First-principles data

Crystal	Space group	Functional	Remark	Energy of the lowest plasmon for the best-conducting or the mean polarisation [eV]
InAu3Sb2	Cmcm	r2SCAN+rVV10, for the best-conducting or the mean polarisation	-	12.37
Mg2CuZn3	P63/mmc	r2SCAN, for the best-conducting or the mean polarisation	-	12.43
ZnPtSi	Pnma	r2SCAN, for the best-conducting or the mean polarisation	-	19.24
GaInPt	F-43m	r2SCAN+rVV10, for the best-conducting or the mean polarisation	above a zero of ε1 at 2.71 eV that is too damped to count	13.88